When a Zn atom occupying an Y site (Zn_Y) in non-crystalline Y40O60 (at.%) (averaged over sites, EF − Ev = 0, μ(Zn) = E(hcp Zn) and μ(Y) = E(hcp Y) per atom) is calculated with DFT (r2SCAN) (remark: the same calculation in HSE06 failed its lab check; a learned potential made the glass), the formation energy (charge 0) is 7.01 eV and the formation energy (charge -1) is 7.26 eV.
We ran DFT (r2SCAN) on amorphous Fe67B16Si12Ta5 (remark: a learned potential made the glass) and found that its density is 7.75 g/cm³.
We ran hybrid DFT (HSE06) on non-crystalline (Al2O3)0.471(SiO2)0.529 (remark: a learned potential made the glass) and found that its calculated gap with tail states is 5.544 eV.
When non-crystalline La0.61Al0.39O0.614N0.59 is calculated with r2SCAN+rVV10 (remark: a learned potential made the glass; this method failed its lab check; its conductivities tend to be low), the Allen-Feldman thermal conductivity (600 K) is 0.822 W/(m K).